DFT results

AgBiSn3Te5 [R3m], temperature: 600
functional: PET-OMAD, anharmonic (SCPH), on a structure that the potential relaxed and DFT didn't
lowest static mode wavenumber in the superlattice at 600 K from SCPH using a machine-learned force field: 13 cm⁻¹
SCPH static frequency of the lowest cell-doubling phonon at 600 K with an MLIP: 13 cm⁻¹
static SCPH frequency of the lowest zone-center optical mode at 600 K using an MLIP: 29 cm⁻¹
lowest static optical phonon frequency at Γ, if that mode is polar (SCPH, ML potential, 600 K): 29 cm⁻¹
anharmonicity measure σ^A at 600 K (SCPH, MLIP): 0.48
V(600 K) from SCPH with an ML potential: 30.89 Å³ per atom